| Compound | Space group | Case | Method | Remark | Result |
|---|---|---|---|---|---|
| FeZnTe2 | #115 | biaxially strained by +1.2% in the (001) plane | rev-vdW-DF2 | doubtful | electronic density of states near the Fermi level (within about 0.4 eV) 0.805 states/eV per atom |
| NbS2 | #205 | under 8 GPa pressure | PBE+D3(BJ) | - | electronic density of states near the Fermi level (within about 0.4 eV) 0.850 states/eV per atom; enthalpy difference with respect to the 2H (trigonal prismatic) structure 392.8 meV/atom |
| Fe2GeS4 | #227 | - | PBE | - | electronic density of states near the Fermi level (within about 0.4 eV) 0.491 states/eV per atom |
| Ta2NS | #38 | uniaxial [010] strain of +2.4% | PBE | - | electronic density of states near the Fermi level (within about 0.4 eV) 0.445 states/eV per atom |
| Pt3NiSi4 | #36 | biaxially strained by -1% in the (001) plane | PBE | - | electronic density of states near the Fermi level (within about 0.4 eV) 0.254 states/eV per atom |
| TaIr2WO8 | #35 | lattice fixed to that of TaNb2WO8 | MS2 | doubtful | electronic density of states near the Fermi level (within about 0.4 eV) 0.332 states/eV per atom |
| HfMoSe4 | #164 | biaxially strained by +0.75% in the (0001) plane | optB88-vdW | - | electronic density of states near the Fermi level (within about 0.4 eV) 0.191 states/eV per atom |
| HfNbN2 | C2/m | C2/m order | PBEsol | - | electronic density of states near the Fermi level (within about 0.4 eV) 0.361 states/eV per atom; ΔE relative to the Cm configuration -5.556 meV/atom |
| Ti2TaMoCo8 | #156 | - | PBE | - | electronic density of states near the Fermi level (within about 0.4 eV) 1.507 states/eV per atom; spin polarization around the Fermi energy -9.61 %; maximum local spin moment 1.038 μ_B |
| Ti3TaNb2C6 | #174 | lattice fixed to that of V3TaNb2C6 | optB88-vdW | - | electronic density of states near the Fermi level (within about 0.4 eV) 0.664 states/eV per atom |
| Ta3CN2 | #44 | - | PBEsol | - | electronic density of states near the Fermi level (within about 0.4 eV) 0.229 states/eV per atom |
| SbNb2AsO10 | #6 | - | BLYP | - | electronic density of states near the Fermi level (within about 0.4 eV) 0.084 states/eV per atom |
| HfNb2C3 | #12 | - | PBEsol | - | electronic density of states near the Fermi level (within about 0.4 eV) 0.320 states/eV per atom |
| HfTaTiVSi8 | #8 | uniaxial [010] strain of +1% | PBE | - | electronic density of states near the Fermi level (within about 0.4 eV) 0.454 states/eV per atom |
| AgInCr4Se8 | #216 | - | LDA | - | electronic density of states near the Fermi level (within about 0.4 eV) 0.140 states/eV per atom; spin polarization around the Fermi energy 60.12 %; maximum local spin moment 3.269 μ_B |
| V2WMoS8 | Pmm2 | -0.75% biaxial strain in the (010) plane | r2SCAN+rVV10 | doubtful | electronic density of states near the Fermi level (within about 0.4 eV) 0.430 states/eV per atom |
| WSnS4 | Pmn21 | - | LDA | - | electronic density of states near the Fermi level (within about 0.4 eV) 0.334 states/eV per atom |
| Hf3WGe3Si5 | #3 | lattice fixed to that of Ti3WGe3Si5 | PBE | - | electronic density of states near the Fermi level (within about 0.4 eV) 0.250 states/eV per atom |
| Lu3Mn3Ga2Si | #174 | antiferromagnetic order between adjacent (0001) planes | PBE | - | electronic density of states near the Fermi level (within about 0.4 eV) 0.930 states/eV per atom; maximum local spin moment 2.683 μ_B |
| TaW2O8 | Amm2 | - | PBEsol | - | electronic density of states near the Fermi level (within about 0.4 eV) 0.196 states/eV per atom |
| Ag3In | Cm | - | PBEsol | - | electronic density of states near the Fermi level (within about 0.4 eV) 0.286 states/eV per atom |
| ScTaInC | #156 | 17% unlike-species pairs, P3m1 ordering | PBE | - | electronic density of states near the Fermi level (within about 0.4 eV) 0.370 states/eV per atom |
| Be3MnAu3Hg | #146 | biaxially strained by -1.5% in the (0001) plane | PBEsol | - | electronic density of states near the Fermi level (within about 0.4 eV) 0.307 states/eV per atom; maximum local spin moment 3.704 μ_B; E(ε) − E(0) 3.697 meV/atom; direction-averaged in-plane stress σip (positive for tension) -2.742 GPa |
| SrLa2Cu2O6 | #139 | uniaxial [100] strain of -2% | PBEsol | - | electronic density of states near the Fermi level (within about 0.4 eV) 0.161 states/eV per atom; E(ε) − E(0) 3.933 meV/atom; uniaxial stress σ (positive in tension) -4.787 GPa |